BaSnAs2 (I-42d) by r²SCAN+rVV10 → n-type DOS effective mass 1.1 mₑ, effective density of states in the conduction band at 300 K 2.9e+19 cm^-3, E_CB2 − E_CB1 0.39 eV, effective hole mass 0.29 mₑ, hole density-of-states effective mass 0.35 mₑ, effective density of states in the valence band at 300 K 5.2e+18 cm^-3
C11H10N2O (Cc) by r²SCAN+rVV10 → n-type DOS effective mass 7.7 mₑ, effective density of states in the conduction band at 300 K 5.3e+20 cm^-3, E_CB2 − E_CB1 0.03 eV, effective hole mass 8.4 mₑ, hole density-of-states effective mass 8.6 mₑ, effective density of states in the valence band at 300 K 6.3e+20 cm^-3
Sr2CaPbSe4 (P2/m) by r²SCAN+rVV10 → n-type DOS effective mass 0.64 mₑ, effective density of states in the conduction band at 300 K 1.3e+19 cm^-3, E_CB2 − E_CB1 0.02 eV, effective hole mass 0.84 mₑ, hole density-of-states effective mass 0.95 mₑ, effective density of states in the valence band at 300 K 2.3e+19 cm^-3
gallium iodate (Ga(IO3)3) (P63) by r²SCAN → n-type DOS effective mass 0.93 mₑ, effective density of states in the conduction band at 300 K 2.2e+19 cm^-3, E_CB2 − E_CB1 0.11 eV, effective hole mass 12 mₑ, hole density-of-states effective mass 16 mₑ, effective density of states in the valence band at 300 K 1.6e+21 cm^-3
C8H11Cl2N3O4 (P-1) by r²SCAN+rVV10 → n-type DOS effective mass 3.7 mₑ, effective density of states in the conduction band at 300 K 1.8e+20 cm^-3, E_CB2 − E_CB1 0.16 eV, effective hole mass 10 mₑ, hole density-of-states effective mass 9.9 mₑ, effective density of states in the valence band at 300 K 7.8e+20 cm^-3
CuFeAsO6 (C2/c) by r²SCAN+U → n-type DOS effective mass 2.4 mₑ, effective density of states in the conduction band at 300 K 9.5e+19 cm^-3, ΔE to next CB (same spin) 0.14 eV, effective hole mass 2.4 mₑ, hole density-of-states effective mass 2.6 mₑ, effective density of states in the valence band at 300 K 1e+20 cm^-3
KSbPo2 (C2/c) by r²SCAN+rVV10 → n-type DOS effective mass 0.77 mₑ, effective density of states in the conduction band at 300 K 1.7e+19 cm^-3, E_CB2 − E_CB1 0.05 eV, effective hole mass 0.85 mₑ, hole density-of-states effective mass 1.9 mₑ, effective density of states in the valence band at 300 K 6.6e+19 cm^-3
(H3O)2H2P2O6 (Pccn) by r²SCAN+rVV10 → n-type DOS effective mass 1.3 mₑ, effective density of states in the conduction band at 300 K 3.7e+19 cm^-3, E_CB2 − E_CB1 0.13 eV, effective hole mass 3.4 mₑ, hole density-of-states effective mass 7.4 mₑ, effective density of states in the valence band at 300 K 5e+20 cm^-3
C16H13Cl2FN2OS (P-1) by r²SCAN+rVV10 → n-type DOS effective mass 11 mₑ, effective density of states in the conduction band at 300 K 9.7e+20 cm^-3, E_CB2 − E_CB1 0.03 eV, effective hole mass 8.9 mₑ, hole density-of-states effective mass 6.2 mₑ, effective density of states in the valence band at 300 K 3.9e+20 cm^-3
AgInI2 (C2/m) by r²SCAN+rVV10 → n-type DOS effective mass 0.49 mₑ, effective density of states in the conduction band at 300 K 8.5e+18 cm^-3, E_CB2 − E_CB1 0.09 eV, effective hole mass 0.51 mₑ, hole density-of-states effective mass 0.50 mₑ, effective density of states in the valence band at 300 K 8.9e+18 cm^-3
Rb3CeSc2S6 (C2/m) by r²SCAN+rVV10 → n-type DOS effective mass 1.0 mₑ, effective density of states in the conduction band at 300 K 2.7e+19 cm^-3, ΔE to next CB (same spin) 0.22 eV, energy offset to the CBM of the other spin channel 0.05 eV, hole density-of-states effective mass 21 mₑ, effective density of states in the valence band at 300 K 2.4e+21 cm^-3
MgGe(SO4)3 (R3c) by r²SCAN → n-type DOS effective mass 0.46 mₑ, effective density of states in the conduction band at 300 K 7.9e+18 cm^-3, E_CB2 − E_CB1 2.97 eV, effective hole mass 9.7 mₑ, hole density-of-states effective mass 13 mₑ, effective density of states in the valence band at 300 K 1.1e+21 cm^-3